DFT results

Cr₂NiPtN [No. 123]; PET-OMat-S (machine-learned potential) (remark: doubtful: the cell and its end members may not have kept one structure); mixing enthalpy with respect to Pm3̄m Ni₃PtN and Pm3̄m Cr₃PtN 19.82 meV per atom